Simulation summary

| formula | functional | remark | result |
|---|---|---|---|
| nickel germanide (001) (Pnma) deposited on CaPdF6 (01-12) (R-3) | r2SCAN+rVV10 with HSE06 band edges | this method failed a lab check: a barrier's change between two metals on one substrate | n-SBH 0.621 eV; p-SBH 3.81 eV |
| RuSc deposited on alumina | r2SCAN | a learned potential made the glass; this method failed a lab check: effective work function on HfO₂ | effective work function of the metal on the dielectric 3.61 eV |